First-principles data

* Fe$_2$CoMn$_2$Ni (P4mm), lattice fixed to that of Fe$_2$CoPt$_2$Ni: LDA net magnetization 2.28 μB/atom
* Pt$_3$Si$_2$ (P$\bar{3}$m1): PET-OMAD-S (machine-learned potential) min. optical phonon freq. at Γ (imag. as negative) 57.60 1/cm